A V_O^0 center (next to 2 Cu and 1 Ru) in RuCuO4 in Pnc2, No. 30 (24-site supercell, all Δμ = 0 relative to the elemental phases) was studied in HSE06 hybrid DFT (remark: doubtful: it includes the strain energy of another functional's geometry), where its defect formation energy equals 0.3 eV.
Within DFT (PBEsol), a neutral Ge vacancy (site 1 of 3) in SnGe3C2 in P3m1 (24-atom cell, from the pure elements) is found to have a defect formation energy of 0.3 eV.
Within SG4, a Po_Mg^0 center in MgIn2Po4 in I-4, No. 82 (35-site supercell, all Δμ = 0 relative to the elemental phases) (remark: doubtful) is found to have a defect formation energy of 2.4 eV.
Within r2SCAN meta-GGA, a V_Zr^0 center (site 3 of 4) in CaPb3Zr4O12 in P1, No. 1 (40-site supercell, all Δμ = 0 relative to the elemental phases) is found to have a defect formation energy of 13.1 eV.
Within PET-MAD-S 1.6 (machine-learned potential), a neutral Au-on-Mg antisite in Mg4AuCu in I422 (48-atom cell, from the pure elements) is found to have a defect formation energy of -0.3 eV.
A neutral Na-on-Ca antisite in NaCaLuH6 in P-6 (54-atom cell, from the pure elements) was studied in HSE06 hybrid DFT (remark: doubtful: it includes the strain energy of another functional's geometry), where its defect formation energy equals 4.3 eV.
Within HSE06 hybrid DFT, a V_As^0 center (next to 4 Mg) in CsMg2Cd2As3 in P4mm, No. 99 (32-site supercell, all Δμ = 0 relative to the elemental phases) (remark: doubtful: it includes the strain energy of another functional's geometry) is found to have a defect formation energy of 3.5 eV.
An Ir_i^0 center in La2Ir4AsP3 in P-4m2, No. 115 (30-site supercell, all Δμ = 0 relative to the elemental phases) was studied in HSE06 hybrid DFT (remark: doubtful: it includes the strain energy of another functional's geometry), where its defect formation energy equals 2.7 eV.
A Co_Ti^0 center in TiCo4Cu in F-43m, No. 216 (24-site supercell, all Δμ = 0 relative to the elemental phases) was studied in r2SCAN+rVV10 (remark: doubtful), where its defect formation energy equals 1.9 eV.
A V_La^0 center in LaZnHfAs3 in P2_1/m, No. 11 (24-site supercell, all Δμ = 0 relative to the elemental phases) was studied in DFT (PBEsol), where its defect formation energy equals 5.2 eV.
A C_i^0 center in TiIrGe in P-6m2, No. 187 (36-site supercell, all Δμ = 0 relative to the elemental phases) was studied in SevenNet-l3i5 (machine-learned potential), where its defect formation energy equals 0.9 eV.
Within r2SCAN+D4, a neutral O interstitial in CaGa2As2O7 in R32 (36-atom cell, from the pure elements) is found to have a defect formation energy of -1.2 eV.
Within DFT (PBEsol), a Mo_Al^0 center (next to 10 Mo and 2 Nb) in Nb3Mo9Al4 in P-4m2, No. 115 (32-site supercell, all Δμ = 0 relative to the elemental phases) is found to have a defect formation energy of 1.3 eV.
A neutral Cu interstitial in AgCu2SbS4 in I-42m (32-atom cell, from the pure elements) was studied in HSE06 hybrid DFT (remark: doubtful: it includes the strain energy of another functional's geometry), where its defect formation energy equals 1.3 eV.
Within PET-OMAD-S (machine-learned potential), a neutral Sc-on-Nb antisite in ScNbSi in I4/mmm (30-atom cell, from the pure elements) is found to have a defect formation energy of 0.2 eV.
An Ag_Al^0 center (site 1 of 3) in Ba2Ag3ZnAl4 in P-4m2, No. 115 (40-site supercell, all Δμ = 0 relative to the elemental phases) was studied in rev-vdW-DF2 (remark: doubtful: it includes the strain energy of another functional's geometry), where its defect formation energy equals 0.3 eV.